Crystal & Symmetry & System & Method & Remark & Binding energy E$_{b}$ of the defect pair (negative for attraction) [eV] \\
\hline
Ag$_{4}$Cd$_{2}$Sn$_{2}$Te$_{7}$Se & Cm, no. 8 & well-separated dopants & DFT-LDA & doubtful: it includes the strain energy of another functional's geometry & -0.005 \\
ordered Hf$_{4.5}$Ti$_{0.5}$N$_{2}$ & P$\bar{1}$, no. 2 & two dopants in close proximity & PET-OMAD-S (machine-learned potential) & - & -0.035 \\
Ag4Bi2Sb2TeSe7 & P1 & close pair & TPSSh & doubtful: it includes the strain energy of another functional's geometry & 0.067 \\
MgGa$_{5}$AlN$_{2}$P$_{5}$ & P1, no. 1 & well-separated dopants & r²SCAN & doubtful & -1.271 \\
Cu$_{4}$Zn$_{2}$Si$_{2}$TeSe$_{7}$ & P1, no. 1 & well-separated dopants & PBEsol+D3(BJ) & doubtful: it includes the strain energy of another functional's geometry & -0.032 \\
Zr$_{2}$AlFe$_{7}$Au$_{2}$ & Pm, no. 6 & well-separated dopants & EAM (force field) & - & 0.055 \\
In$_{6}$Ga$_{6}$PN$_{9}$As$_{2}$ & P3m1, no. 156 & middle pair & BEEF-vdW & doubtful: it includes the strain energy of another functional's geometry & -0.320 \\
Ta$_{7}$GeCo$_{4}$ & Cm, no. 8 & middle pair & r²SCAN & - & -0.268 \\
Ti13Mo13Si2C24 & P1 & middle pair & HISS & doubtful: it includes the strain energy of another functional's geometry & -0.555 \\
Mg$_{5}$PbNb$_{2}$Ir$_{8}$ & Cmmm, no. 65 & middle pair & GGA-PBEsol & doubtful & 0.573 \\
ScAg5O9 & P1 & far pair & BEEF-vdW & doubtful: it includes the strain energy of another functional's geometry & -0.135 \\
Na$_{8}$SbSe$_{7}$ & Cm, no. 8 & well-separated dopants & r²SCAN & - & -0.374 \\